second activated complex formed as F⁻ breaks the Ge–Si bond of GeH₂(SiH₃)-SiH₃ (a cluster mimicking SiGe) in aqueous solution, 4 further explicit waters, etchant at 1 mol/L, direct path with no adduct; at this point: Ge-F breaks and H transfer by ωB97M-V/SMD//B3LYP-D4 → intrinsic atomic orbital (IAO) charge on the Ge center 0.66 e, IAO charge on the leaving Si -0.03 e
the intermediate in the aqueous cleavage of the Ge-Ge bond of GeH(OH)2-GeH3 (a cluster model of germanium) by acid hydrolysis with H3O⁺, 3 further explicit waters, etchant at 1 mol/L, direct path with no adduct; at this point: with the bond broken and a new group on the center by ωB97M-V/SMD//B3LYP-D4 → intrinsic atomic orbital (IAO) charge on the Ge center 1.53 e, IAO charge on the leaving Ge -0.32 e